First-principles data

Calculations on the B_Ga–Ga_i complex in hexagonal gallium nitride (charge 0, spin 1/2, about Cs symmetry, nucleus: Ga with 3 N at 1.93 to 1.95 Å and 1 B at 2.02 Å, 2.74 Å from the atom with the most spin) with r²SCAN on HSE06 geometries yield a quadrupole coupling eQVzz/h of ⁶⁹Ga of 11.8 MHz and a net spin on the atom (in its Voronoi cell) of 0.133 electrons.